Calculated properties

Ba4IrAu (space group C2/c) by r2SCAN+rVV10 => formation energy -0.34 eV per atom